Simulation summary

We ran DFT-r2SCAN on Co incorporated on the Ni sublattice in Ti4NiCu (P4/mmm) (substitution level 1/4) and found that its substitution energy E_sub is 0.20 eV. When LiTiAlGa (Pmm2) is calculated with DFT-r2SCAN, the lattice constant a is 3.811 Å, the length of lattice vector b is 3.979 Å, the c lattice constant is 7.974 Å, the density ρ is 4.162 g/cc, the mean nearest-neighbor separation is 2.738 Å and the mean nearest-neighbour (NN) distance of lithium for a coordination number of 12 is 2.776 Å. We ran r²SCAN+rVV10 on the (110) face of Sc5Pd4Zn (P4/mmm) (film thickness 9.2 Å) (remark: doubtful) and found that its D(E) averaged from about 0.2 eV below to about 0.2 eV above E_F is 0.613 states/eV per atom. We ran DFT-HSE06 on the neutral Ta vacancy (site 1 of 2) in HfTa2Nb3C6 (P3m1) (48 atoms/cell) and found that its D(E) averaged from about 0.4 eV below to about 0.4 eV above E_F is 0.242 states/eV per atom. We ran DFT-r2SCAN on Ga incorporated on the Zn sublattice in Ca2Ag5Zn2 (P4/mmm) (substitution level 1/8) and found that its D(E) averaged from about 0.4 eV below to about 0.4 eV above E_F is 0.365 states/eV per atom. When the (101) face of Ta2Ru3Al (P4/mmm) (film thickness 11.8 Å) is calculated with DFT-PBEsol, the E_vac − E_F is 3.90 eV. When MnPt14Pd (P4/mmm) is calculated with DFT-HSE06, the D(E) averaged from about 0.4 eV below to about 0.4 eV above E_F is 0.677 states/eV per atom, the spin polarization P close to the Fermi level is -34.06 % and the largest local magnetic moment (spin contribution) is 4.342 μB. When TaNb3Mn2Ru6 (I4mm) is calculated with MS-PBEl (remark: doubtful: it includes the strain energy of another functional's geometry), the E_f is -0.29 eV/atom.